DFT results

Bi3Sn3Zr10 [P-62m, No. 189] by r2SCAN+rVV10 => net spin moment 0.00 μB per atom
Tb3Ag3Ga8 [Immm] by r2SCAN meta-GGA (remark: 4f moments left out) => net spin moment 0.00 μB per atom
ScB3O6 [C2, No. 5] by r2SCAN meta-GGA => net spin moment 0.00 μB per atom
W3Ta [Immm, No. 71] by r2SCAN+rVV10 => net spin moment 0.00 μB per atom
Ti5Ga2N3 [R-3m, No. 166] by r2SCAN meta-GGA => net spin moment 0.00 μB per atom
weberite-type TaLa3O7 by r2SCAN meta-GGA => net spin moment 0.00 μB per atom
maricite-type VMgAgO4 by r2SCAN meta-GGA => net spin moment 0.00 μB per atom
Sc2Th [R-3m, No. 166] by r2SCAN meta-GGA => net spin moment 0.00 μB per atom